Ag$_{4}$TeO$_{5}$ [P$\bar{1}$] | DFT-LDA | calculated band gap: 0.0 eV
Si2N2O [Cmc21] | WC | calculated band gap: 5.1 eV
ZrSi3O8 [P3], -0.8% uniaxial strain along [0001] | GGA-PBE | calculated band gap: 5.1 eV
TiWO$_{5}$ [Pmn2$_{1}$], using the HfWO$_{5}$ cell parameters | RPBE | calculated band gap: 1.2 eV